GGA-PBEsol predicts that Ca2MoO5 (I4mm, no. 107) has a hole effective mass (harmonic mean over directions) of 2.297 m_0.
GGA-PBEsol gives Li2SrGeS3Se (Cm) (on the lattice of Li2BaGeS3Se) a hole effective mass (harmonic mean over directions) of 0.815 m_0.
rVV10 predicts that InB2N3 (P6_3/m, no. 176) (at 3 GPa) (remark: doubtful) has a hole effective mass (harmonic mean over directions) of 1.623 m_0.
r²SCAN gives As2S2Se (R-3m, no. 166) (+1.5% biaxial strain in the (0001) plane, other dimensions held) a hole effective mass (harmonic mean over directions) of 0.656 m_0.